tetragonal NbP in I41md, no. 109, freestanding [110]-oriented nanowire, 1.58 nm in diameter,, 58 atoms per unit cell, composition Nb29P29 by RPBE on rescaled r2SCAN geometries (remark: partly reconstructed from the ideal cut; functionals differ widely on its moments) => g(EF), electronic density of states per atom at the Fermi level 0.554 states/(eV atom)
Co in Fm-3m, free-standing 0.47 nm diameter [111] nanowire, 10 atoms per repeat by RPBE on rescaled PBEsol geometries (remark: partly reconstructed from the ideal cut; a lower magnetic state may have been missed) => g(EF), electronic density of states per atom at the Fermi level 0.869 states/(eV atom)
cubic RuAl in Pm-3m, no. 221, random distribution of interstitial boron, defect-to-lattice-site ratio 11.8:100 by r2SCAN on PBEsol geometries => g(EF), electronic density of states per atom at the Fermi level 0.21 states/(eV atom)
orthorhombic Co2Si in Pnma, no. 62, random vacancies on the Si sublattice, 3.1 per 100 lattice sites, i.e. 9% of the Si sublattice, ferromagnetic initialization by LDA on PBEsol geometries (remark: any ferromagnetism of this host is weak, and may not be real) => g(EF), electronic density of states per atom at the Fermi level 1.2 states/(eV atom)
hexagonal Al3Ir in P63/mmc, no. 194, freestanding [0001]-oriented nanowire, 0.45 nm in diameter,, 8 atoms per unit cell, composition Al6Ir2 by PBEsol on rescaled r2SCAN geometries (remark: partly reconstructed from the ideal cut; run without spin, though it may be magnetic) => g(EF), electronic density of states per atom at the Fermi level 0.916 states/(eV atom)
tetragonal CuAl2 in I4/mcm, no. 140, randomly distributed Pt_Cu substitutional defects, 2.9 defects per 100 lattice sites, i.e. 9% of the Cu sublattice by GGA-PBEsol => g(EF), electronic density of states per atom at the Fermi level 0.34 states/(eV atom)
cubic W in Im-3m, no. 229, randomly distributed In_W substitutional defects, defect-to-lattice-site ratio 3.0:100 by GGA-PBEsol => g(EF), electronic density of states per atom at the Fermi level 0.43 states/(eV atom)
cubic Cu in Fm-3m, no. 225, randomly distributed Ag_Cu substitutional defects, defect-to-lattice-site ratio 5.8:100 by LDA on PBEsol geometries => g(EF), electronic density of states per atom at the Fermi level 0.30 states/(eV atom)
orthorhombic ZrSi2 in Cmcm, no. 63, randomly distributed Cl_Si substitutional defects, 5.9 defects per 100 lattice sites, i.e. 9% of the Si sublattice by GGA-PBEsol => g(EF), electronic density of states per atom at the Fermi level 0.33 states/(eV atom)
amorphous Rh35Ti65, melt-quenched by r2SCAN on PBEsol geometries (remark: a learned potential made the glass) => electronic DOS N(εF) per atom 1.0 states/(eV atom)
trigonal Ta2N in P-3m1, no. 164, suspended (0001)-oriented film, 0.98 nm in thickness,, 6-atomic-layer slab, Ta-terminated on both sides, unrelaxed spacing of 1.26 Å to the subsurface N layer by PBEsol on rescaled r2SCAN geometries => g(EF), electronic density of states per atom at the Fermi level 0.504 states/(eV atom)
cubic NiAl in Pm-3m, no. 221, randomly distributed Mg_Al substitutional defects, 11.8 defects per 100 lattice sites, i.e. 24% of the Al sublattice by r2SCAN on PBEsol geometries => g(EF), electronic density of states per atom at the Fermi level 0.46 states/(eV atom)
Al in Fm-3m, randomly placed Hf atoms on Al sites, 2.9 per 100 lattice sites by r2SCAN on PBEsol geometries => g(EF), electronic density of states per atom at the Fermi level 0.40 states/(eV atom)
hexagonal Pd2Si in P-62m, no. 189, suspended (0001)-oriented film, 1.25 nm in thickness,, 7 atomic layers, both surfaces Pd/Si-terminated and cleaved 1.75 Å above the next Pd/Si layer by r²SCAN => g(EF), electronic density of states per atom at the Fermi level 0.104 states/(eV atom)
Ni2Al3 in P-3m1, free-standing 1.15 nm diameter [2-1-10] nanowire, 31 atoms per repeat, as Al19Ni12 by RPBE on rescaled r2SCAN geometries => g(EF), electronic density of states per atom at the Fermi level 0.308 states/(eV atom)
amorphous-phase Ru30Ta45C25, melt-quench model by r2SCAN on PBEsol geometries (remark: a learned potential made the glass) => electronic DOS N(εF) per atom 0.51 states/(eV atom)
amorphous Ru36Al24C40, melt-quenched by r2SCAN on PBEsol geometries (remark: some light atoms bonded to each other; not fully relaxed; a learned potential made the glass) => electronic DOS N(εF) per atom 0.31 states/(eV atom)
cubic Ir in Fm-3m, no. 225, randomly distributed Hf_Ir substitutional defects, defect-to-lattice-site ratio 12.0:100 by r2SCAN on PBEsol geometries => g(EF), electronic density of states per atom at the Fermi level 0.77 states/(eV atom)
cubic CoSi2 in Fm-3m, no. 225, randomly distributed Cl_Co substitutional defects, 5.8 defects per 100 lattice sites, i.e. 17% of the Co sublattice by LDA on PBEsol geometries (remark: many defects may have changed form on relaxing; not fully relaxed) => g(EF), electronic density of states per atom at the Fermi level 0.23 states/(eV atom)
HfN in Fm-3m, free-standing 0.68 nm thick (100) film, 3 atomic layers by r²SCAN => g(EF), electronic density of states per atom at the Fermi level 0.329 states/(eV atom)
cubic Rh in Fm-3m, no. 225, randomly distributed Zn_Rh substitutional defects, defect-to-lattice-site ratio 5.8:100 by GGA-PBEsol => g(EF), electronic density of states per atom at the Fermi level 1.2 states/(eV atom)
tetragonal W2N in I41/amd, no. 141, suspended (101)-oriented film, 0.38 nm in thickness,, 6 layers of atoms, both sides ending in W and cut 0.94 Å out from the next N/W plane by PBEsol + non-self-consistent spin-orbit coupling on rescaled r2SCAN geometries => g(EF), electronic density of states per atom at the Fermi level 0.954 states/(eV atom)
hexagonal Ru in P63/mmc, no. 194, suspended (11-20)-oriented film, 0.68 nm in thickness,, 5-atomic-layer slab, ordered Cl adsorption on the top side at a coverage of 5 × 10¹⁴ atoms/cm² by RPBE on rescaled r2SCAN geometries (remark: functionals differ widely on its moments) => DOS at EF per conductor atom 1.39 states/(eV atom)
cubic CoAl in Pm-3m, no. 221, random vacancies on the Al sublattice, 6.1 per 100 lattice sites, i.e. 12% of the Al sublattice, ferromagnetic initialization by GGA-PBEsol (remark: not fully relaxed) => g(EF), electronic density of states per atom at the Fermi level 0.46 states/(eV atom)